{"formula": "PbSnBr6 (lead tin bromide)", "sg": "R3", "case": "ultrathin sheet, 1 layer", "xc": "DFT-PBE", "remark": "doubtful", "ionization potential [eV]": 6.95}
{"formula": "ZrPtSi (zirconium platinum silicide)", "sg": "F-43m", "case": "(110) surface plane, 8.6 Å film", "xc": "DFT (LDA)", "remark": "doubtful: it includes the strain energy of another functional's geometry", "surface energy [J/m²]": 2.41}